Calculated properties

We ran LAK on r2SCAN geometries on an O atom (bonded to 2 In and 1 Zn; 2.39 Å from the defect) at interstitial H (charge -1; as a hydroxyl; nearest metals Zn at 2.4 Å, Zn at 2.6 Å, Zn at 2.7 Å, Zn at 2.7 Å and Zn at 2.9 Å) in non-crystalline In-Zn oxide of metal composition In:Zn = 1:1 (remark: such values missed their lab check; a learned potential made the glass; it may ionize in a larger cell; metals trap two of the electrons, and in HSE06 such forms are almost never as stable as charge +1; includes a lasting rearrangement of the glass) and found that its quadrupole coupling C_Q of ¹⁷O is 4.89 MHz. We ran LAK on r2SCAN geometries on an O atom (bonded to 1 In and 2 Ga; 3.57 Å from the defect) at interstitial H (charge +1; as a hydroxyl; nearest metals In at 2.7 Å, In at 2.7 Å, In at 2.9 Å, Ga at 2.9 Å and In at 3.0 Å) in non-crystalline In-Ga oxide of metal composition In:Ga = 1:1 (remark: such values missed their lab check; a learned potential made the glass) and found that its quadrupole coupling C_Q of ¹⁷O is 5.41 MHz. We ran HSE06 on r2SCAN geometries on an O atom (bonded to 2 Ga and 1 Zn; 2.48 Å from the defect) at interstitial H (charge -1; as a hydroxyl; nearest metals Ga at 2.3 Å, In at 2.4 Å, In at 2.4 Å, Zn at 2.5 Å and Ga at 2.5 Å) in amorphous multicomponent oxide with In, Ga and Zn cations in a mole ratio of 2:2:1 (remark: such values missed their lab check; a learned potential made the glass; it may ionize in a larger cell; metals trap two of the electrons, and in HSE06 such forms are almost never as stable as charge +1) and found that its quadrupole coupling C_Q of ¹⁷O is 5.61 MHz. We ran LAK on r2SCAN geometries on an O atom (bonded to 1 In and 2 Ga at 1.92 to 2.14 Å) in InGaZnO4 (amorphous, quench rate = 270 K/ps) (defect-free quenched configuration #2) (remark: such values missed their lab check; a learned potential made the glass; the sign means little, as η is near 1) and found that its quadrupole coupling C_Q of ¹⁷O is -3.26 MHz.